Gd₂MgO₂Se₂ [P4₂/nmc, #137] | DFT-r2SCAN | principal component of the electric field gradient at the selenium site: -6.49 ×10²¹ V/m² | η_Q(Se): 0.82
LaMnCuP₂ [I4̄m2, #119] | DFT-HSE06 | theoretical band-gap energy: 0.00 eV
C₉H₇NS₂ [P2₁/c, #14] | r2SCAN+rVV10 | average Bader volume of C: 10.8 Å^3 | average Bader volume of H: 6.0 Å^3 | average Bader volume of N: 13.6 Å^3 | average Bader volume of S: 28.1 Å^3
Sr3Ag4In4 [Immm] | DFT-r2SCAN | elastic constant C44: 11.6 GPa | elastic constant C55: 10.0 GPa | elastic constant C66: 38.0 GPa
KTa5O13 [Pbcm] | r2SCAN shifted to the HSE06 gap | direct absorption edge (α = 1 μm⁻¹): 5.02 eV | theoretical optical absorption onset relative to E_g: 0.20 eV | direct absorption edge (α = 10 μm⁻¹): 5.31 eV | direct-transition absorption coefficient α(589 nm): 0.00 per μm | theoretical maximum power conversion efficiency of a 0.5 μm thick solar cell from direct absorption: 0.0 %
Rb2PbCr2O8 [R-3m] | DFT-r2SCAN | ratio of bulk to shear moduli (K/G): 2.41 | longitudinal wave velocity: 3.72 km s⁻¹ | sound velocity v_T (shear mode): 1.92 km s⁻¹ | average speed of sound: 2.15 km s⁻¹ | Debye temp.: 254 K | glass limit of κ_lat: 0.66 W/(m·K)
C₁₂H₁₂ClFN₂O₃ [P1̄, #2] | DFT-HSE06 | theoretical band-gap energy: 2.87 eV
CrSbTe₃ [Pnma, #62] | r2SCAN+rVV10 | total magnetic moment per atom: 0.00 Bohr magnetons per atom
La5RuTe4 [I4/m] | r2SCAN+rVV10 | mean atomic volume: 32.9 A^3/atom
Zr₂MoB₆ [P6/mmm, #191] | DFT-r2SCAN | magnetic polarization J: 0.080 T | degree of spin polarisation at the Fermi energy: -4 %
Na₂VBr₄ [Cmmm, #65] | r2SCAN+U+rVV10 shifted to the HSE06 gap | direct absorption edge (α = 1 μm⁻¹): 4.30 eV | theoretical optical absorption onset relative to E_g: 0.38 eV | direct absorption edge (α = 10 μm⁻¹): 6.04 eV | direct-transition absorption coefficient α(589 nm): 0.00 per μm | theoretical maximum power conversion efficiency of a 0.5 μm thick solar cell from direct absorption: 0.0 %
LaRhPdGa₂ [I4̄m2, #119] | DFT-r2SCAN | mean Bader charge on lanthanum atoms: 1.57 e | mean Bader charge on rhodium atoms: -0.80 e | mean Bader charge on palladium atoms: -0.75 e | mean Bader charge on gallium atoms: -0.01 e
SrAg2MnBr8 [P2/m] | DFT-HSE06 | theoretical single-spin-channel band gap: 4.19 eV
CuAgAu₄ [C2/m, #12] | DFT-r2SCAN | absorptive part of the interband relative permittivity at 0.5 eV: 48 | absorptive part of the interband relative permittivity at 0.75 eV: 28 | absorptive part of the interband relative permittivity at 1 eV: 12 | absorptive part of the interband relative permittivity at 1.25 eV: 5.3 | absorptive part of the interband relative permittivity at 1.5 eV: 2.8 | absorptive part of the interband relative permittivity at 2 eV: 3.8
BaGeO₃ [P1̄, #2] | r2SCAN shifted to the HSE06 gap | static index of refraction (electronic only): 1.70 | high-frequency dielectric constant ε_∞: 2.91 | n at 589 nm: 1.73 | birefringence in the long-wavelength limit: 0.027 | birefringence at 589 nm: 0.028 | Abbe number: 47 [observed: BaGeO3 (hexagonal): refractive index = 1.726 (at 589 nm, greatest principal value)]
Sc₃SnSe₂ [Immm, #71] | DFT-r2SCAN | avg. Im ε_inter for λ from 800 to 2500 nm: 10
Th(CO3)2 [C2/c] | DFT-r2SCAN | Th 6d orbital occupancy per atom: 1.4 | VBM-referenced center of mass of the occupied Th 6d partial DOS: -4.34 eV | Th 5f orbital occupancy per atom: 0.5 | VBM-referenced center of mass of the occupied Th 5f partial DOS: -2.60 eV | C 2p orbital occupancy per atom: 1.4 | VBM-referenced center of mass of the occupied C 2p partial DOS: -5.77 eV
Rb₄MgU₃O₁₂ [Im3̄m, #229] | DFT-r2SCAN | average Bader volume of Rb: 21.8 Å^3 | average Bader volume of Mg: 5.9 Å^3 | average Bader volume of U: 14.0 Å^3 | average Bader volume of O: 14.8 Å^3
CsCeCo₂Br₈ [R3̄, #148] | r2SCAN+U+rVV10 shifted to the HSE06 gap | static index of refraction (electronic only): 1.76 | high-frequency dielectric constant ε_∞: 3.10 | n at 589 nm: 1.79 | birefringence in the long-wavelength limit: 0.022 | birefringence at 589 nm: 0.025 | Abbe number: 40
ScPd5 [Cmmm] | DFT-r2SCAN | elastic constant C44: 85.0 GPa | elastic constant C55: 88.8 GPa | elastic constant C66: 88.2 GPa
BaSr₂Cr₂O₈ [C2, #5] | DFT-HSE06 | theoretical minimum vertical gap between the valence and conduction bands: 2.30 eV
Fe₃RhPd₄ [Pmma, #51] | DFT-r2SCAN | total magnetic moment per atom: 1.47 Bohr magnetons per atom
Y₂AlSn₂ [P4/mbm, #127] | DFT-r2SCAN | real part ε_1 of the complex permittivity for 633 nm light: 5.3 | imaginary permittivity ε″ at 633 nm: 25
SrPt₂Au₃ [P6/mmm, #191] | DFT-r2SCAN | ρλ along the worst axis: 18.2 ×10⁻¹⁶ Ω m²